First-principles data

DD-PBE0 on HSE06 geometries run on bixbyite In2O3 in Ia-3, nitrogen at the oxygen position, charge +3, spin 1, about C1 symmetry, nucleus: In with 5 O at 2.06 to 2.37 Å and 1 N at 2.32 Å, 2.32 Å from the atom with the most spin finished: quadrupole coupling eQVzz/h of ¹¹⁵In = 481 MHz, net spin on the atom (in its Voronoi cell) = 0.013 electrons